When a chlorine interstitial (Cl_{i}) in niobium nitride Nb2N (P-31m, no. 162) (minimum-energy configuration, Cl_N plus kicked-out N, Cl coordination 6 Nb + 1 N, off-lattice host N) is calculated with r2SCAN, the minimum Cl-Nb distance is 2.34 Å, the minimum Cl-N distance is 2.71 Å and the off-centre distance of chlorine from the closest ideal nitrogen site (vacated) is 0.23 Å.